DFT results

When Co4IrPtCu4Al6 (Fmm2) is calculated with GGA-PBEsol, the average distance from Ir to its 12 nearest neighbors is 2.639 Å.
We ran GGA-PBEsol on W substituting for Pt in PtMn (P4/mmm) (1 in 16) (remark: doubtful: the run may have ended in a false, metastable or unconverged electronic or spin state) and found that its a-axis length is 2.726 Å, its unit cell dimension c is 3.717 Å, its mean dopant-site bond length (CN = 12) is 2.692 Å and its change in cell volume per atom is -0.564 %.
We ran r²SCAN on a neutral Si-site vacancy (V_Si) (4-fold site) in Si6C5Ge (C222) (48-atom cell, from the pure elements) and found that its defect formation energy is 5.87 eV.
We ran r²SCAN on the RuCoNi2 (11-20) surface (R-3m) (3.8 Å film) and found that its magnetic moment is 1.25 μB/atom.
When ordered Cd0.8Zn0.2Te (Cm) is calculated with GGA-PBEsol (remark: without LO-TO splitting), the ω_max(Γ) is 174 cm-1.
We ran OFR2 on the TaPt4 (101) surface (I4/m) (13.3 Å film) and found that its electron work function is 5.04 eV.
We ran HSE on In2Ir2O7 (Fd-3m) and found that its V/N is 11.3 Å³ per atom.
We ran GGA-PBEsol on the (11-20) surface of GaBNP (P3m1) (9.5 Å film) and found that its surface energy σ is 1.13 J/m2.